Simulation summary

- alpha-Al2O3 in R-3c, Ga on Al's site next to interstitial Cu, charge +3, spin 1, about C1 symmetry, nucleus: O with 4 Al at 1.91 to 2.12 Å and 1 Cu at 1.92 Å, 1.92 Å from the atom with the most spin, the lower in isotropic coupling's size of 2 such: HSE06 ¹⁷O Fermi contact term -18.6 MHz, ¹⁷O dipolar hyperfine coupling T (A∥ = a_iso + 2T) -14.7 MHz, ¹⁷O CQ -3.38 MHz, quadrupolar asymmetry parameter ηQ 0.86, Voronoi spin population of the atom 0.154 electrons, s contribution to the site's PAW-sphere spin magnetisation 0.006 electrons
- HZO (HfZrO₄) in Pc, substitutional Cr impurity at the Hf site, polar orthorhombic phase, Hf and Zr in alternate (001) planes, charge -1, spin 3/2, about C1 symmetry, nucleus: O with 1 Cr at 1.94 Å and 2 Zr at 2.02 to 2.17 Å, 1.94 Å from the atom with the most spin: r2SCAN on HSE06 geometries (remark: in a test radical the isotropic part was over 25% off the all-electron value) ¹⁷O Fermi contact term 0.32 MHz, ¹⁷O dipolar hyperfine coupling T (A∥ = a_iso + 2T) 1.80 MHz
- monoclinic zirconium oxide, Nb–La defect pair (Nb_Zr–La_Zr), charge -1, spin 1/2, about C1 symmetry, nucleus: O with 1 Zr at 2.02 Å, 1 Nb at 2.03 Å and 1 La at 2.41 Å, 2.03 Å from the atom with the most spin: PBEsol on HSE06 geometries ¹⁷O Fermi contact term 4.64 MHz, ¹⁷O dipolar hyperfine coupling T (A∥ = a_iso + 2T) -3.29 MHz, ¹⁷O CQ -1.62 MHz, Voronoi spin population of the atom 0.036 electrons
- ferroelectric orthorhombic hafnium dioxide, H–Mg defect pair (Hᵢ–Mg_Hf), charge 0, spin 1/2, about C1 symmetry, nucleus: O with 3 Hf at 2.05 to 2.15 Å, 2.76 Å from the atom with the most spin: DD-PBE0 on HSE06 geometries (remark: this charge is never the stable one; the electron may be partly the host's own) ¹⁷O Fermi contact term -5.36 MHz, ¹⁷O dipolar hyperfine coupling T (A∥ = a_iso + 2T) -4.60 MHz, ¹⁷O CQ 2.28 MHz, Voronoi spin population of the atom 0.024 electrons
- quartz (silicon dioxide) in P3₂21, Zr–C defect pair (Zr_Si–C_Si), charge +1, spin 1/2, about C1 symmetry, nucleus: O with 1 Si at 1.68 Å, with the most spin: HSE06 ¹⁷O Fermi contact term -42.6 MHz, ¹⁷O dipolar hyperfine coupling T (A∥ = a_iso + 2T) -134 MHz, ¹⁷O CQ -15.4 MHz, quadrupolar asymmetry parameter ηQ 0.50, Voronoi spin population of the atom 0.910 electrons, s contribution to the site's PAW-sphere spin magnetisation 0.012 electrons